TASK gives Ba2Nb2O7 (space group Cmcm) a theoretical excess of the least direct gap over the band gap in TASK of 0.00 eV.
TASK gives Zn2GeS4 (space group I-4, #82) a theoretical excess of the least direct gap over the band gap in TASK of 0.07 eV.
TASK gives Ta3O7F (space group Cmmm) a theoretical excess of the least direct gap over the band gap in TASK of 0.00 eV.
TASK gives Lu2Sn2O7 (space group Fd-3m, #227) a theoretical excess of the least direct gap over the band gap in TASK of 0.00 eV.
TASK gives olivine-type Mg2SnS4 a theoretical excess of the least direct gap over the band gap in TASK of 0.15 eV.
TASK predicts that AcGaO3 (space group Pm-3m) has a theoretical excess of the least direct gap over the band gap in TASK of 0.12 eV.